First-principles data

## Pb6CdSTe6 (space group R3m, rhombohedral), (0001)-plane biaxial strain: -1.5%
r²SCAN results
remark: without LO-TO splitting
highest Γ-point phonon frequency: 194 cm-1

## GaAl3BAs5 (space group R3m, rhombohedral)
r²SCAN results
volume: 21.1 Å^3/atom

## Sr2NF (space group Fd-3m, cubic)
HSE06 results
computed band-gap energy: 2.48 eV

## Cs2Ag2ZrS3Se (space group P1)
PBEsol results
remark: without LO-TO splitting
highest Γ-point phonon frequency: 368 cm-1

## MgScRhSn (space group F-43m, cubic)
HSE06 results
ΔHf: -0.60 eV atom⁻¹

## Hf3NbC2N2 (space group Cmmm)
LDA results
ΔHf: -1.49 eV atom⁻¹

## W4Cu (space group I4/m, tetragonal)
WC results
remark: doubtful: the average over energy may be far from the value at the Fermi level itself, and can even change the other way
near-Fermi-level density of states (DOS, window half-width ≈ 0.2 eV): 0.724 states/eV per atom

## ZrTiCSe (space group R3m, rhombohedral)
PET-OMat-S (machine-learned potential) results
C44: 124.0 GPa
Hill-averaged Poisson ratio: 0.210
longitudinal sound speed in the polycrystalline material: 6.880 km s⁻¹
polycrystalline transverse sound velocity: 4.168 km s⁻¹
elastic Debye temperature θD: 556.1 K

## Hf4CuZnN2 (space group P-6m2), on the lattice of Hf4AuZnN2
HSE06 results
remark: doubtful: the k-mesh, or the interpolation on it, may be too coarse
near-Fermi-level density of states (DOS, window half-width ≈ 0.2 eV): 0.400 states/eV per atom

## SrAl2C2 (space group P-3m1, trigonal), (0001)-plane biaxial strain: -0.5%
HSE06 results
computed band-gap energy: 1.12 eV

## TiNiIn (space group P6_3/mmc, hexagonal)
HSE06 results
near-Fermi-level density of states (DOS, window half-width ≈ 0.2 eV): 0.486 states/eV per atom

## TiFeIrGa (space group F-43m)
MACE-MPA-0 (machine-learned potential) results
volume: 13.6 Å^3/atom

## Ba2PtO4 (space group Pbam)
r²SCAN results
computed band-gap energy: 0.98 eV

## Li2LaAlO4 (space group I-42m, tetragonal)
r2SCAN+D3(BJ) results
ΔHf: -3.05 eV atom⁻¹

## BaAuSeF (space group P4/nmm)
HSE06 results
ΔHf: -2.07 eV atom⁻¹

## BaLa2Pt (space group R3m)
HSE12s results
volume: 42.3 Å^3/atom

## Ba2MoO4 (space group I4/mmm, tetragonal)
r²SCAN results
near-Fermi-level density of states (DOS, window half-width ≈ 0.2 eV): 0.385 states/eV per atom

## FeOsRhGe (space group F-43m)
MS-PBEl results
volume: 13.4 Å^3/atom

## InSiS3 (space group P-31m), +1% biaxial strain in the (0001) plane
r2SCAN+D3(BJ) results
computed smallest valence-to-conduction band gap at the same k-point: 2.310 eV

## KBeSb (space group P6_3/mmc, hexagonal)
PBEsol results
electron effective mass m*: 0.46 m₀

## Na5PS (space group P4/mmm, tetragonal)
PBEsol results
remark: doubtful
mh* (harmonic average over directions): 0.698 m₀

## W3Fe5 (space group P4/mmm, tetragonal)
PBEsol+DMFT results
maximum dynamically screened moment of a d shell in the paramagnetic state: 1.513 Bohr magnetons
maximum instantaneous local moment of a d shell: 2.168 Bohr magnetons

## Ga2Se2Te (space group I4_1md, tetragonal)
LDA results
ΔHf: -0.48 eV atom⁻¹

## VPd7 (space group I4/mmm)
HISS results
C33: 236.3 GPa
C44: 87.13 GPa
Hill-averaged Poisson ratio: 0.345
longitudinal sound speed in the polycrystalline material: 4.878 km s⁻¹
polycrystalline transverse sound velocity: 2.370 km s⁻¹
elastic Debye temperature θD: 324.9 K

## ordered Hg0.25Zn0.75Se (space group P3m1, trigonal)
r²SCAN results
computed band-gap energy: 0.69 eV

## ordered TiCd0.75Hg0.25 (space group I4/mmm, tetragonal)
r²SCAN results
min. optical phonon freq. at Γ (imag. as negative): 70.35 cm-1

## Ti3VC4 (space group Pm-3m, cubic)
PET-OMAD-S (machine-learned potential) results
polycrystalline transverse sound velocity: 5.435 km s⁻¹
elastic Debye temperature θD: 845.2 K

## Ta2Pb (space group I4/mmm), -1.2% biaxial strain in the (110) plane
LDA results
near-Fermi-level density of states (DOS, window half-width ≈ 0.2 eV): 0.410 states/eV per atom
average vF: 5.324 10⁵ m/s
ΔE vs. the undeformed cell: 6.015 meV atom⁻¹
⟨σ∥⟩ (tension positive): -4.209 GPa

## Pd2AuZn3 (space group P4/mmm), at 2.5 GPa
HISS results
near-Fermi-level density of states (DOS, window half-width ≈ 0.2 eV): 0.196 states/eV per atom

## In2Sb2SeSTe4 (space group Cm, monoclinic)
rVV10 results
ΔHf: -0.27 eV atom⁻¹

## ordered Ge0.1Sn0.9 (space group R3m, rhombohedral), (0001)-plane biaxial strain: -1.5%
SevenNet-l3i5 (machine-learned potential) results
remark: without LO-TO splitting
highest Γ-point phonon frequency: 198 cm-1

## MgCd3SeTe2S (space group Pm)
PBEsol results
volume: 29.7 Å^3/atom